Computed values

Crystal, Symmetry, Functional, Result
Ba1 Bi2 Pt1 Rh1, "P21/m, No. 11", r2SCAN+rVV10, mean Bader basin volume (Ba) 26.2 Å³; mean Bader basin volume (Rh) 22.3 Å³; mean Bader basin volume (Pt) 27.2 Å³; mean Bader basin volume (Bi) 25.7 Å³
F6 Rb5 Tl1, "C2/m, No. 12", DFT-r2SCAN, mean Bader basin volume (Rb) 26.0 Å³; mean Bader basin volume (Tl) 30.4 Å³; mean Bader basin volume (F) 17.6 Å³
mercurous sulphate (Hg2SO4), "P2/c, No. 13", r2SCAN+rVV10, mean Bader basin volume (Hg) 26.8 Å³; mean Bader basin volume (S) 3.5 Å³; mean Bader basin volume (O) 14.4 Å³
Ir1 Sc1 Y1, "C2/m, No. 12", DFT-r2SCAN, mean Bader basin volume (Y) 18.0 Å³; mean Bader basin volume (Sc) 11.6 Å³; mean Bader basin volume (Ir) 38.4 Å³
Ir2 Pd1 Zr1, "P4/mmm, No. 123", DFT-r2SCAN, mean Bader basin volume (Zr) 11.3 Å³; mean Bader basin volume (Ir) 17.9 Å³; mean Bader basin volume (Pd) 15.2 Å³
Ba3Rh2Ga4, C2/m, DFT-r2SCAN, mean Bader basin volume (Ba) 28.5 Å³; mean Bader basin volume (Rh) 24.9 Å³; mean Bader basin volume (Ga) 25.3 Å³
C14H20N2O2S, "P-1, No. 2", r2SCAN+rVV10, mean Bader basin volume (C) 10.9 Å³; mean Bader basin volume (H) 6.4 Å³; mean Bader basin volume (O) 17.3 Å³; mean Bader basin volume (N) 10.7 Å³; mean Bader basin volume (S) 5.5 Å³
MgPdCm2O6, "P21/c, No. 14", DFT-r2SCAN, mean Bader basin volume (Mg) 4.4 Å³; mean Bader basin volume (Pd) 10.5 Å³; mean Bader basin volume (Cm) 16.4 Å³; mean Bader basin volume (O) 12.0 Å³
tristrontium dibismuthide (Sr3Bi2), "R-3c, No. 167", r2SCAN+rVV10, mean Bader basin volume (Sr) 25.5 Å³; mean Bader basin volume (Bi) 75.5 Å³
Mg2 Zn9 Zr1, "R-3m, No. 166", DFT-r2SCAN, mean Bader basin volume (Mg) 6.5 Å³; mean Bader basin volume (Zr) 17.2 Å³; mean Bader basin volume (Zn) 17.5 Å³
Cs1 I4 K1 Zn1, "P21/m, No. 11", r2SCAN+rVV10, mean Bader basin volume (Cs) 41.7 Å³; mean Bader basin volume (K) 23.2 Å³; mean Bader basin volume (Zn) 15.0 Å³; mean Bader basin volume (I) 53.9 Å³
K2ZnNiF6, Fm-3m, r2SCAN+U, mean Bader basin volume (K) 17.4 Å³; mean Bader basin volume (Zn) 8.2 Å³; mean Bader basin volume (Ni) 8.5 Å³; mean Bader basin volume (F) 13.2 Å³